Simulation summary

formula	case	functional	remark	smallest pseudocubic lattice constant [Å]	intermediate pseudocubic lattice constant [Å]	long-axis lattice parameter of the pseudocubic cell [Å]
antipolar orthorhombic (Pbca) ZrO2 with Yb on 6.25% of the cation sites and compensating vacancies on 1.56% of the O sites	stress-free, one quasi-random Zr30Yb2O63 cell	r²SCAN	not checked against measurements	5.058	5.122	5.277
t-HfO$_2$:Gd (P42/nmc) with 6.25% Gd on the cation sublattice and 1.56% charge-compensating V_O on the O sublattice	in-plane lattice fixed to the polar phase's (111) plane at 0% biaxial strain, most stable orientation of this phase, one Hf$_{30}$Gd$_2$O$_{63}$ special quasirandom structure	r²SCAN	not checked against measurements; the tetragonal cell is distorted, and is tetragonal only on average	5.093	5.102	5.219
antipolar orthorhombic (Pbca) Hf0.5Zr0.5O2 with Pb on 3.12% of the cation sites and compensating vacancies on 1.56% of the O sites	stress-free, one quasi-random Zr16Hf15PbO63 cell	r2SCAN+rVV10	not checked against measurements	5.008	5.088	5.255
t-Hf$_{0.5}$Zr$_{0.5}$O$_2$:Gd (P42/nmc) with 6.25% Gd on the cation sublattice and 1.56% charge-compensating V_O on the O sublattice	in-plane lattice fixed to the polar phase's (111) plane at +3% biaxial strain, most stable orientation of this phase, one Hf$_{15}$Zr$_{15}$Gd$_2$O$_{63}$ special quasirandom structure	DFT-LDA	not checked against measurements; the tetragonal cell is distorted, and is tetragonal only on average	5.087	5.137	5.152
monoclinic (P21/c) Hf0.5Zr0.5O2 with La on 3.12% of the cation sites and Ta on 3.12% of the cation sites	stress-free, one quasi-random Hf15Zr15LaTaO64 cell	r2SCAN+rVV10	not checked against measurements	5.124	5.224	5.273
tetragonal (P42/nmc) ZrO2 with Mn on 3.12% of the cation sites and compensating vacancies on 1.56% of the O sites	stress-free, one quasi-random Zr31MnO63 cell	r²SCAN	not checked against measurements	5.095	5.095	5.213
t-HfO$_2$:Co (P42/nmc) with 9.38% Co on the cation sublattice and 4.69% charge-compensating V_O on the O sublattice	σ = 0, single SQS configuration, Hf$_{29}$Co$_3$O$_{61}$	HSE	not checked against measurements; the tetragonal cell is distorted, and is tetragonal only on average	5.079	5.086	5.108
antipolar orthorhombic (Pbca) ZrO2 with Sm on 6.25% of the cation sites and compensating vacancies on 1.56% of the O sites	stress-free, one quasi-random Zr30Sm2O63 cell	r²SCAN	not checked against measurements	5.069	5.134	5.289
HfO$_2$:Y (6.25 cat%) in the monoclinic P21/c phase with compensating V_O on 1.56% of sites	in-plane lattice fixed to the polar phase's (111) plane at +2% biaxial strain, most stable orientation of this phase, one Hf$_{30}$Y$_2$O$_{63}$ special quasirandom structure	r2SCAN+rVV10	not checked against measurements	4.957	5.115	5.311
antipolar orthorhombic (Pbca) ZrO$_2$ co-doped with 6.25 cat.% Lu and 6.25 cat.% Ta	σ = 0, single SQS configuration, Zr$_{28}$Lu$_2$Ta$_2$O$_{64}$	r2SCAN+rVV10	not checked against measurements	5.031	5.084	5.256
t-Hf$_{0.5}$Zr$_{0.5}$O$_2$:La (P42/nmc) with 12.5% La on the cation sublattice and 3.12% charge-compensating V_O on the O sublattice	in-plane lattice fixed to the polar phase's (111) plane at +2% biaxial strain, most stable orientation of this phase, one Hf$_{14}$Zr$_{14}$La$_4$O$_{62}$ special quasirandom structure	r²SCAN	not checked against measurements; the tetragonal cell is distorted, and is tetragonal only on average	5.217	5.218	5.228
Hf$_{0.5}$Zr$_{0.5}$O$_2$ + 3.12 at.% Ca (cation basis), orthorhombic Pbca, antipolar, with 1.56% of O sites empty to balance the dopant charge	in-plane lattice fixed to the polar phase's (001) plane at -2% biaxial strain, most stable orientation of this phase, one Zr$_{16}$Hf$_{15}$CaO$_{63}$ special quasirandom structure	DFT-LDA	not checked against measurements	4.901	5.095	5.209